DFT results

Calculations on CdGaON [Pca2_1] with r2SCAN yield a number of electrons in occupied 4d states per Cd atom of 9.9, a DOS-weighted average of E − E_VBM over occupied Cd 4d states of -7.19 eV, a number of electrons in occupied 4s states per Ga atom of 0.7, a DOS-weighted average of E − E_VBM over occupied Ga 4s states of -6.79 eV, a number of electrons in occupied 4p states per Ga atom of 1.0 and a DOS-weighted average of E − E_VBM over occupied Ga 4p states of -3.49 eV.
Calculations on LuRu2Si2 [I4/mmm] with r2SCAN yield a number of electrons in occupied 5d states per Lu atom of 2.0, a lutetium 5d band centre (filled states only, Fermi level at zero) of -3.04 eV, a number of electrons in occupied 4f states per Lu atom of 14, a lutetium 4f band centre (filled states only, Fermi level at zero) of -4.96 eV, a number of electrons in occupied 4d states per Ru atom of 7.6 and a ruthenium 4d band centre (filled states only, Fermi level at zero) of -2.54 eV.